Computed values

CsCl-type FeSi, Au-on-Fe substitution (Au_Fe), sublattice concentration 1/16 / DFT-r2SCAN (remark: doubtful) / electronic density of states near the Fermi level (within about 0.4 eV): 0.386 states/eV per atom / spin polarization ratio near the Fermi energy: 21.47 % / net spin magnetization integrated over the cell: 1.806 μ_B / maximum local spin moment: 0.838 μ_B
In2Al2N3P in Pm, No. 6 / DFT-HSE06 / electronic density of states near the Fermi level (within about 0.4 eV): 0.026 states/eV per atom
BaMoSbO6 in P312 / SCAN / electronic density of states near the Fermi level (within about 0.4 eV): 0.249 states/eV per atom
Co2ZrSi2 in I4/mmm, No. 139, Mo-on-Co substitution (Mo_Co), sublattice concentration 1/10 / DFT-PBEsol / electronic density of states near the Fermi level (within about 0.4 eV): 0.658 states/eV per atom
Ta2MnRu3 in P4/mmm / DFT-r2SCAN / electronic density of states near the Fermi level (within about 0.4 eV): 0.420 states/eV per atom / spin polarization ratio near the Fermi energy: 11.48 % / maximum local spin moment: 4.008 μ_B
HfSb in P213, No. 198, Nb-on-Hf substitution (Nb_Hf), sublattice concentration 1/16 / optB88-vdW / electronic density of states near the Fermi level (within about 0.4 eV): 0.415 states/eV per atom
Co3PdNi4 in R3m, No. 160, Au-on-Ni substitution (Au_Ni) (site 3 of 4), dopant: Au, 6.25% / DFT-r2SCAN / electronic density of states near the Fermi level (within about 0.4 eV): 1.034 states/eV per atom / spin polarization ratio near the Fermi energy: -72.15 % / net spin magnetization integrated over the cell: 34.58 μ_B / maximum local spin moment: 2.055 μ_B
Ti5Sb3 in I4/mcm, No. 140 / TM / electronic density of states near the Fermi level (within about 0.4 eV): 0.980 states/eV per atom
Pt4PdS8 in R-3m / DFT-PBEsol / electronic density of states near the Fermi level (within about 0.4 eV): 0.188 states/eV per atom
Ti3NbGe5Si3 in P2, neutral Nb-on-Ge antisite (next to 8 Ge, 2 Nb, 1 Si and 3 Ti), 36-atom cell / DFT-HSE06 / electronic density of states near the Fermi level (within about 0.4 eV): 0.282 states/eV per atom
Fe7GaN2 in Fm-3m, No. 225, neutral N vacancy (V_N), supercell of 40 atoms / SCAN+rVV10 / electronic density of states near the Fermi level (within about 0.4 eV): 0.696 states/eV per atom / spin polarization ratio near the Fermi energy: -64.32 % / maximum local spin moment: 3.075 μ_B
Cu2Sn in P4/nmm, No. 129, Bi-on-Sn substitution (Bi_Sn), sublattice concentration 1/8 / DFT-HSE06 / electronic density of states near the Fermi level (within about 0.4 eV): 0.269 states/eV per atom